Computed values

| Formula | Case | Theory | Remark | Result |
|---|---|---|---|---|
| amorphous gallium zinc oxide with an atomic Ga:Zn ratio of 1:1 | Zn atom (bonded to 4 O at 1.96 to 2.03 Å), pristine, quenched model 3 | HSE06 on r2SCAN geometries | such values missed their lab check; a learned potential made the glass | ⁶⁷Zn NQCC (C_Q) -13.7 MHz |
| amorphous phase of In-Ga-Zn-O with 1:1:4 cation stoichiometry | O atom (neighbours Zn at 1.97 Å (which has 4 O), Zn at 2.00 Å (4 O), Zn at 2.05 Å (4 O), Zn at 2.16 Å (3 O); 2.59 Å from the defect) at an O vacancy with one H 2.1 Å away (charge -1; as H on metal; the missing O was bonded to 1 Ga and 2 Zn; the metals nearest to the vacant site are Ga at 1.5 Å, Zn at 1.6 Å, Zn at 1.9 Å, Ga at 3.3 Å and Zn at 3.4 Å) | LAK on r2SCAN geometries | such values missed their lab check; a learned potential made the glass; it may ionize in a larger cell; metals trap two of the electrons, and in HSE06 such forms are almost never as stable as charge +1 | C_Q(¹⁷O) 3.10 MHz; ηQ 0.85 |